Simulation summary

1. Ag₂ZnAuCl₆ [P1]: r2SCAN+rVV10 hole mass (at 2° from c) 5.6 m_e, hole mass (at 11° from [110]) 31 m_e
2. RaFeIO₆ [P312]: r2SCAN meta-GGA hole mass (in the ab plane) 10 m_e, hole mass (along c) 20 m_e
3. CaCdFeF₆ [P4₂nm]: r2SCAN+U hole mass (along c) 36 m_e
4. CaZn(AsO₄)F [C2/c]: r2SCAN meta-GGA hole mass (at 3° from a) 1.6 m_e, hole mass (along b) 6.2 m_e, hole mass (at 3° from the normal to the ab plane) 8.8 m_e
5. ordered Ba₀.₅Sr₁.₅NpN₃ [C2/m]: r2SCAN meta-GGA hole mass (along b) 5.8 m_e, hole mass (along c) 24 m_e
6. SrSO₄ [I4₁/a]: r2SCAN meta-GGA hole mass (in the ab plane) 4.2 m_e, hole mass (along c) 4.7 m_e
7. Ca₃Th₂PuN₆ [C2/m]: r2SCAN meta-GGA hole mass (at 2° from a) 1.4 m_e, hole mass (along b) 2.7 m_e, hole mass (at 2° from the normal to the ab plane) 4.2 m_e
8. RbDyS₂ [R3̄m]: r2SCAN+rVV10 hole mass (in the ab plane) 0.61 m_e, hole mass (along c) 4.3 m_e
9. C14H18BrNO4S [P21]: r2SCAN+rVV10 hole mass (at 3° from [101]) 34 m_e
10. RbAu(SO₄)₂ [P1̄]: r2SCAN meta-GGA hole mass (at 8° from a) 1.6 m_e, hole mass (at 18° from c) 6.1 m_e, hole mass (at 18° from the normal to the ac plane) 14 m_e
11. Cd(PF₆)Cl [P1]: r2SCAN+rVV10 hole mass (at 3° from a) 5.3 m_e, hole mass (at 16° from [011]) 33 m_e
12. B2S3 [Cc]: r2SCAN meta-GGA hole mass (at 12° from the normal to the ab plane) 0.53 m_e, hole mass (at 12° from a) 1.6 m_e, hole mass (along b) 3.2 m_e
13. Ca₅MgBr₁₂ [C2/m]: r2SCAN+rVV10 hole mass (normal to the ab plane) 0.58 m_e, hole mass (along a) 2.8 m_e, hole mass (along b) 2.8 m_e
14. SmCrTeO₆ [P3̄1c]: r2SCAN+U hole mass (in the ab plane) 4.6 m_e, hole mass (along c) 7.3 m_e
15. Cs₂AgHgCl₆ [I4/mmm]: r2SCAN+rVV10 hole mass (in the ab plane) 0.74 m_e, hole mass (along c) 1.4 m_e
16. CmB3O6 [C2/c]: r2SCAN meta-GGA hole mass (at 14° from the normal to the ab plane) 2.2 m_e, hole mass (at 14° from a) 3.0 m_e, hole mass (along b) 4.2 m_e